DFT results

r2SCAN+rVV10//rev-vdW-DF2 gives SiH3F(ads) → SiH2F(ads) + H(ads) on Si-terminated Mo3Si(110) (remark: not checked against measurements) a reaction energy (each species adsorbed separately) of 0.41 eV.
r2SCAN+rVV10//rev-vdW-DF2 gives the Ru(10-11) surface reaction Ru(acac)3* + O* → Ru(CH3C(O)CHC(CH2)O)(acac)2* + OH* (acac: acetylacetonate) (remark: this method puts whole depositions too far uphill; close to its periodic image, so may depend on the cell's size) a reaction energy (each species adsorbed separately) of -0.14 eV.
RPBE//rev-vdW-DF2 predicts that CH3C(CH2)NH(ads) → CH3C(CH2)N(ads) + H(ads) on Si-terminated NiSi2(111) (remark: not checked against measurements) has a reaction energy (each species adsorbed separately) of 0.31 eV.
rev-vdW-DF2//r2SCAN+rVV10 gives the reaction O-H* + Mo(MeCp)(CO)2(NO) → O-Mo(CO)2(NO)* + MeCpH (Mo(MeCp)(CO)2(NO) = dicarbonyl(methylcyclopentadienyl)(nitrosyl)molybdenum) on Cu2O(100) with 5.6 bridging OH per 100 Å² (model for the native oxide on copper) (1.43 nm² supercell) (remark: not checked against measurements) a reaction energy (from the separated reactants to the adsorbed products) of 0.21 eV, a reaction energy (from the separated reactants to the separated products) of 0.68 eV and a desorption energy of the gaseous product of 0.47 eV.